DFT results

When the (10-10) surface of FePt5 (P-62m) (4.1 Å film) is calculated with DFT-LDA (remark: doubtful: it includes the strain energy of another functional's geometry), the surface energy is 2.8 J/m².
We ran MACE-MPA-0 (machine-learned potential) on a neutral Y vacancy (next to 1 Au and 2 Ge) in Y8AuGe5 (I-4) (28-atom cell, from the pure elements) and found that its defect formation energy is 2.2 eV.